Compound & Symmetry & Functional & Remark & Result \\
\hline
C$_{18}$H$_{19}$NO$_2$ & P-1, no. 2 & r2SCAN+rVV10 & - & calculated smallest valence-to-conduction band separation at the same k-point 3.38 eV \\
GaAs$_3$O$_9$ & Cc, no. 9 & r2SCAN & - & calculated smallest valence-to-conduction band separation at the same k-point 3.38 eV \\
KIrCl$_6$ & C2/c, no. 15 & HSE06 & - & calculated smallest valence-to-conduction band separation at the same k-point 1.21 eV \\
CaICl & C2/m & HSE06 & - & calculated smallest valence-to-conduction band separation at the same k-point 5.27 eV; bandgap calculated with spin–orbit coupling (SOC) 4.99 eV; calculated SOC-corrected minimum direct gap 5.11 eV \\
TbDyS$_2$Cl$_2$ & Pmm2, no. 25 & HSE06 & 4f levels left out & calculated smallest valence-to-conduction band separation at the same k-point 3.77 eV \\
Li$_8$CoN$_3$ & C2/m, no. 12 & r2SCAN & - & calculated smallest valence-to-conduction band separation at the same k-point 0.48 eV \\
C17H16O2 & P21 & HSE06 & - & calculated smallest valence-to-conduction band separation at the same k-point 3.92 eV; bandgap calculated with spin–orbit coupling (SOC) 3.92 eV \\
C15H17N3O & P-1 & HSE06 & - & calculated smallest valence-to-conduction band separation at the same k-point 3.70 eV; bandgap calculated with spin–orbit coupling (SOC) 3.58 eV \\
Pa$_2$O$_2$Se$_2$S & R-3m, no. 166 & HSE06 & - & calculated smallest valence-to-conduction band separation at the same k-point 1.23 eV; bandgap calculated with spin–orbit coupling (SOC) 1.05 eV; calculated SOC-corrected minimum direct gap 1.05 eV \\
PdAs$_2$O$_6$ & Pmna, no. 53 & HSE06 & - & calculated smallest valence-to-conduction band separation at the same k-point 3.77 eV; bandgap calculated with spin–orbit coupling (SOC) 3.69 eV \\
K$_4$As$_2$O$_5$ & Cm, no. 8 & HSE06 & - & calculated smallest valence-to-conduction band separation at the same k-point 4.77 eV; bandgap calculated with spin–orbit coupling (SOC) 4.66 eV \\
Rb$_2$Cu$_2$SeS & Amm2, no. 38 & HSE06 & - & calculated smallest valence-to-conduction band separation at the same k-point 2.65 eV; bandgap calculated with spin–orbit coupling (SOC) 2.62 eV \\
γ-CaP$_2$O$_6$ & - & r2SCAN & - & calculated smallest valence-to-conduction band separation at the same k-point 6.60 eV \\
Ca$_2$PdO$_4$ & Pbam, no. 55 & HSE06 & - & calculated smallest valence-to-conduction band separation at the same k-point 2.78 eV; bandgap calculated with spin–orbit coupling (SOC) 2.44 eV \\
CoCrWO$_6$ & P4$_2$nm, no. 102 & HSE06 & - & calculated smallest valence-to-conduction band separation at the same k-point 2.36 eV; bandgap calculated with spin–orbit coupling (SOC) 2.16 eV \\
AgMoBr$_6$ & R-3, no. 148 & HSE06 & In HSE06's run a moment on Mo fell from 1.90 to 1.03 μB. In many like cases that we examined, a state that kept its moment lay lower in HSE06, so this gap may be a higher state's, and far off & calculated smallest valence-to-conduction band separation at the same k-point 0.30 eV \\
CsYTe3O8 & R-3 & HSE06 & - & calculated smallest valence-to-conduction band separation at the same k-point 4.73 eV; bandgap calculated with spin–orbit coupling (SOC) 4.62 eV; calculated SOC-corrected minimum direct gap 4.70 eV \\
K$_3$CeV$_2$O$_8$ & P-3m1, no. 164 & r2SCAN+U & - & calculated smallest valence-to-conduction band separation at the same k-point 0.89 eV \\
MnCrV$_4$O$_{12}$ & P1, no. 1 & r2SCAN+U & - & calculated smallest valence-to-conduction band separation at the same k-point 0.37 eV \\
RbGaUCl6 & P-31c & HSE06 & - & calculated smallest valence-to-conduction band separation at the same k-point 3.04 eV \\
C4H9FNO3P & P212121 & HSE06 & - & calculated smallest valence-to-conduction band separation at the same k-point 7.43 eV; bandgap calculated with spin–orbit coupling (SOC) 7.43 eV \\
Li$_2$Fe(HPO$_4$)(PO$_4$) & P2$_1$, no. 4 & r2SCAN+U & - & calculated smallest valence-to-conduction band separation at the same k-point 2.81 eV \\
KCdSbCl$_6$ & P312, no. 149 & HSE06 & - & calculated smallest valence-to-conduction band separation at the same k-point 4.27 eV; bandgap calculated with spin–orbit coupling (SOC) 3.97 eV; calculated SOC-corrected minimum direct gap 3.97 eV \\
Ba$_2$SrO$_3$ & P-3m1, no. 164 & GW (G₀W₀@r2SCAN) & - & calculated smallest valence-to-conduction band separation at the same k-point 4.33 eV; quasiparticle weight at the valence band maximum 0.76; quasiparticle weight at the conduction band minimum 0.84; bandgap calculated with spin–orbit coupling (SOC) 4.29 eV; calculated SOC-corrected minimum direct gap 4.29 eV \\